First-principles data

Sr2Li3Al4Si (P-4m2, tetragonal) by MACE-MPA-0 (machine-learned potential) => E_form -0.1 eV atom⁻¹
Sr2AgMg (P4/mmm, tetragonal) by SG4 => E_form -0.1 eV atom⁻¹